First-principles data

## Y7BiV8O32 (I-4)
r2SCANh results
volume per atom: 11.8 A^3/atom

## YZn16Hf7O32 (C2/m)
r2SCANh results
volume per atom: 12.8 A^3/atom

## YInSe3 (I41/amd)
HSE06 hybrid DFT results
volume per atom: 29.6 A^3/atom

## orthorhombic Ag2CdSiSe4 (Pmn2_1, orthorhombic)
r2SCAN meta-GGA results
volume per atom: 25.6 A^3/atom